| Formula | Functional | Remark | Result |
|---|---|---|---|
| BH<sub>2</sub>Cl* → BH<sub>2</sub>* + Cl* on Ru(0001) | harmonic transition-state theory on RPBE//rev-vdW-DF2 | - | log10 k<sub>fwd</sub> (s⁻¹) at 200 °C 9.3; log10 k<sub>fwd</sub> (s⁻¹) at 300 °C 10.0; log10 k<sub>fwd</sub> (s⁻¹) at 400 °C 10.4; log10 of the reverse rate constant in s⁻¹ at 300 °C, per site at unit coverages 7.1; log10 of the reaction probability per gas-surface collision at 300 °C 0.0 |
| CCHCHC(O)CHC* → CCHC(O)CHCC* + H* on Mo(110) | harmonic transition-state theory on optB88-vdW//rev-vdW-DF2 | the same calculation in rev-vdW-DF2 missed its lab check on barriers | log10 k<sub>fwd</sub> (s⁻¹) at 200 °C 4.7; log10 k<sub>fwd</sub> (s⁻¹) at 300 °C 6.2; log10 k<sub>fwd</sub> (s⁻¹) at 400 °C 7.3; log10 of the reverse rate constant in s⁻¹ at 300 °C, per site at unit coverages 4.9 |